tetragonal FeTe: calculated and measured properties

### Density
| source | value | notes |
|---|---|---|
| PBE+D3(BJ) | 7.472 g/cm³ | calculated |
| rev-vdW-DF2 | 7.2 g/cm³ | calculated |
| rVV10 | 6.82 g/cm³ | calculated |
| expt. | 6.8 g/cm³ | tetragonal, 298 K |